Calculations on a tetragonal barium titanate (100)/tetragonal hafnium oxide (001) stack with r2SCAN+rVV10 yield a work of separation of 1.51 J/m² and a shortest distance across of 1.94 Å. Calculations on Fm-3m Cu(111) on Fm-3m PtIn2(111) with r2SCAN+rVV10 yield a work of separation of 2.23 J/m², a shortest distance across of 2.59 Å and a contact potential of 0.490 eV. Calculations on a CsCl-type PrHg (110)/tetragonal lanthanum oxytelluride (103) stack with r2SCAN+rVV10 (remark: this method failed a lab check: work of separation) yield a work of separation of 1.01 J/m². With r2SCAN+rVV10, we obtain for a rhombohedral indium monoselenide (0001)/M'-GdTaO4 (010) stack a work of separation of 0.328 J/m², a shortest distance across of 3.00 Å and an interface dipole of -0.297 eV. Calculations on Fm-3m Mg2Si(111) on R-3m SnSb2Te4(0001) with r2SCAN+rVV10 yield a work of separation of 0.583 J/m², a shortest distance across of 2.92 Å and an interface dipole of -1.21 eV. Calculations on Ni(111) on NaTaO3(001) (orthorhombic perovskite structure) with r2SCAN+rVV10 (remark: this method failed a lab check: a work of adhesion's change between two substrates) yield a work of separation of 1.19 J/m², a work of adhesion (at most twice the metal's surface energy) of 1.19 J/m² and a contact angle of 121 degrees. Calculations on Fm-3m ScSe(100) on F-43m TiPtSn(100) with r2SCAN+rVV10 (remark: this method failed a lab check: work of separation) yield a work of separation of 1.47 J/m². Calculations on a fcc silver (110)/rhombohedral indium borate (10-11) stack with r2SCAN+rVV10 (remark: this method failed a lab check: work of separation) yield a work of separation of 0.989 J/m². Calculations on an orthorhombic Pd3Te2 (010)/monoclinic LSO (11-1) stack with r2SCAN+rVV10 (remark: this method failed a lab check: work of separation) yield a work of separation of 0.811 J/m². Calculations on a trigonal BaMg2Sb2 (0001)/tetragonal Sm2O2Te (103) stack, lattice match 2 with r2SCAN+rVV10 yield a work of separation of 0.826 J/m², a shortest distance across of 2.00 Å and an interface dipole of 0.249 eV. With r2SCAN+rVV10, we obtain for Cmcm YGe3(010) on Fm-3m Co(100) a work of separation of 3.60 J/m², a shortest distance across of 2.38 Å and a contact potential of 0.396 eV. With r2SCAN+rVV10, we obtain for a cubic scandium trialuminide (110)/hexagonal nickel arsenide (10-10) stack a work of separation of 2.31 J/m², a shortest distance across of 2.47 Å and a contact potential of -1.49 eV.